| Formula | Space group | System | Method | Remark | Result |
|---|---|---|---|---|---|
| hexagonal GaN | P6_3mc, hexagonal | wurtzite phase, under uniaxial compressive stress in the [0001] direction | RPBE | - | true stress in compression at 0.8% strain 2.51 GPa; true stress in compression at 2% strain 6.25 GPa; true stress in compression at 4% strain 12.4 GPa; true stress in compression at 6% strain 18.3 GPa; true stress in compression at 8% strain 23.4 GPa; true stress in compression at 10% strain 27.6 GPa |
| surface of dried amorphous SiO2, with exposed Si atoms under strain and 1.4 free OH per square nanometre | - | C atom (in C5H9O2; bonded to 2 O and C) of reacted tBuCOOH (split into C5H9O2 (on Si) and H (on O)), adsorption density 0.69 nm⁻² | PBEsol ΔSCF on r2SCAN+rVV10 geometries | its lab check passed, but had no case like this; one small patch, and a learned potential made the glass; the surface is metastable, as it has a lower form; other products may be lower; less sure, as electrons probably drifted into a level that the hole pulls down | C 1s XPS binding energy referred to the vacuum level of the surface before adsorption and calibrated to a single measured peak 294.61 eV |
| wurtzite Al0.75Sc0.25N alloyed with Ca and Hf at 2.08% and 2.08% of the cation sites, respectively | - | fully relaxed, single Al34Sc12HfCaN48 SQS | DFT-HSE06 | this method missed its lab check | computed band-gap energy (counting any defect levels) 4.7 eV |
| one Li atom on free-standing pristine monolayer 1H-WS2 | - | - | r2SCAN+rVV10 | not checked against measurements | permeation barrier across the sheet, referenced to the landing site 4.67 eV |